Computed values

At the r2SCAN level, PbGe5SiC (space group Pmm2, no. 25) shows a mean interatomic distance between carbon and its 4 nearest neighbouring atoms of 2.107 Å.

At the r2SCAN level, Sc8Si3C3 (space group C2) shows a mean interatomic distance between carbon and its 4 nearest neighbouring atoms of 2.317 Å and a mean interatomic distance between silicon and its 4 nearest neighbouring atoms of 2.655 Å.

According to r2SCAN, Ge3C (space group Imm2, no. 44) has a mean interatomic distance between carbon and its 4 nearest neighbouring atoms of 2.049 Å.